We ran PBEsol on Ir2Si(010) surface (Pnma, orthorhombic) (4.0 Å slab) and found that its surface energy per unit area is 2.6 J m-2.
We ran HSEsol on AgAuMg2(110) surface (Fm-3m, cubic) (11.5 Å slab) and found that its calculated bandgap is 0.0 eV.
We ran PET-OMat-S (machine-learned potential) on a neutral Mo vacancy in Ta3W2Mo (Pm) (36-atom cell, from the pure elements) and found that its defect formation energy is 3.9 eV.
We ran r2SCAN on a neutral As vacancy in SrPd2SnAs (P4/nmm) (30-atom cell) and found that its mean density of states in a window of roughly ±0.4 eV centred on EF is 0.455 states/eV per atom.
When a neutral V-on-Te antisite in Cu3VS2Te2 (Cmm2) (32-atom cell, from the pure elements) is calculated with HSE06 (remark: doubtful: it includes the strain energy of another functional's geometry), the defect formation energy is 3.3 eV.
When a neutral vacant Se site (site 3 of 3) in La8Ge3Se5 (R-3m, rhombohedral) (cell size N_atoms = 32) is calculated with r2SCAN, the mean outward relaxation of the nearest neighbours around the defect is 0.021 angstrom and the maximum displacement of a host atom from its unrelaxed position is 0.039 angstrom.
When a neutral Co-on-Rh antisite defect in CoRhCaP2 (I-4m2, tetragonal) (25-atom host supercell, chemical potentials taken from the elemental phases) is calculated with r²SCAN+rVV10 (remark: doubtful: it includes the strain energy of another functional's geometry), the defect formation energy is 0.4 eV.
We ran PBEsol on Se substituting for Cl in BaVO3Cl (Pnma) (1 in 8) (remark: doubtful) and found that its calculated max. energy gap near EF is 0.877 eV.
When a neutral vacant Cd site in CdZr (P4/nmm, tetragonal) (36-atom host supercell, Cd-rich regime) is calculated with LDA (remark: doubtful: it includes the strain energy of another functional's geometry), the defect formation energy is 1.6 eV.
When RhIr4 (R-3m, rhombohedral) is calculated with r2SCAN, the length of lattice vector a is 2.712 angstrom, the c-axis lattice parameter is 33.21 angstrom, the density is 20.52 g/cm³, the mean nearest-neighbour distance is 2.709 angstrom and the minimum atomic pair distance r_min is 2.709 angstrom.
When a neutral vacant Mg site in NiMg2O3 (P-3m1, trigonal) (54-atom host supercell, chemical potentials taken from the elemental phases) is calculated with r2SCAN (remark: doubtful), the defect formation energy is 6.5 eV.
When a neutral As-on-In antisite (site 2 of 2) in In2Al5As7 (Cm) (42-atom cell, from the pure elements) is calculated with r²SCAN+D4, the defect formation energy is 2.0 eV.
When a neutral Mg-on-Gd antisite in Mg3Gd (Fm-3m) (32-atom cell, Mg-rich) is calculated with MS0 (remark: not the ground state; doubtful: it includes the strain energy of another functional's geometry), the defect formation energy is 0.0 eV.
We ran TM on a F atom occupying a C lattice site in rhombohedral Ni3C (1 out of 8) (remark: doubtful: it includes the strain energy of another functional's geometry) and found that its substitution energy E_sub is 0.6 eV.
When a neutral Ce-on-Ni antisite defect in Ni2CeSi2 (I4/mmm, tetragonal) (25-atom host supercell, chemical potentials taken from the elemental phases) is calculated with r²SCAN+rVV10, the defect formation energy is 3.2 eV.
When Sc6SbSe5 (C2/m, monoclinic) is calculated with PBEsol, the mean density of states in a window of roughly ±0.4 eV centred on EF is 0.555 states/eV per atom.